DFT results

At the PBEsol0 level, InAl<sub>2</sub>As<sub>3</sub> (space group P3m1) (-3% biaxial strain in the (0001) plane, other dimensions held) shows a computed electronic band gap of 2.11 eV. At the SevenNet-0 (machine-learned potential) level, HgSbS<sub>2</sub> (space group R-3m) shows a volume of 23.3 Å^3/atom. According to PBEsol+SOC, Sn<sub>3</sub>SSe<sub>2</sub> (space group P-3m1) (remark: doubtful: it includes the strain energy of another functional's geometry) has an enthalpy of formation of -0.24 eV per atom. According to PBE+D3(BJ), W4SSe7 (space group P3m1) (+2.4% biaxial strain in the (0001) plane, other dimensions held) has a mean distance to the closest neighbouring atom of 2.532 angstrom, a minimum distance from Se to its nearest neighbors of 2.548 angstrom and a longest Se–X distance (X = first-shell neighbor) of 2.557 angstrom. At the LDA level, ZrSnS<sub>2</sub>Se<sub>2</sub> (space group Cm) (+2.4% biaxial strain in the (100) plane, other dimensions held) shows a computed electronic band gap of 0.00 eV. According to LDA, Li<sub>2</sub>TaSbO<sub>6</sub> (space group C2/m) (remark: without LO-TO splitting) has an ω<sub>max</sub>(Γ) of 785 cm^-1. According to GGA-PBEsol, Cs2HgS2 (space group Pbam) has a computed electronic band gap of 2.23 eV. At the SevenNet-l3i5 (machine-learned potential) level, In<sub>2</sub>GeSiO<sub>7</sub> (space group Cm) (+3% shear strain between [100] and [010]) shows an energy relative to the unstrained structure of 1.632 meV atom⁻¹ and a σ<sub>shear</sub> of 1.349 GPa. According to GGA-PBEsol, Na2AgAl3O6 (space group C2/c) has a transverse acoustic velocity v<sub>T</sub> in polycrystalline form of 3.904 km s⁻¹ and a θ<sub>D</sub>^el of 604.7 K. At the LDA level, Mo3ReS8 (space group P-6m2) (-1% uniaxial strain along [11-20]) shows a computed electronic band gap of 0.00 eV. At the LDA level, Hg<sub>3</sub>SSe<sub>2</sub> (space group P-3m1) (remark: doubtful) shows a mean density of states in a window of roughly ±0.2 eV centred on E<sub>F</sub> of 0.448 states/eV per atom. At the GGA-PBE level, FeScO<sub>3</sub> (space group R32) (on the lattice of FeAlO3) shows a magnetic moment of 0.20 Bohr magnetons per atom.